{"compound": "InAl4N2P3", "space_group": "R3m", "system": "(10-10) plane strained biaxially by +1%", "method": "HSE06", "theoretical smallest direct gap [eV]": 0.444, "energy relative to the unstrained cell [meV/atom]": 2.252, "mean in-plane stress, positive in tension [GPa]": 2.139}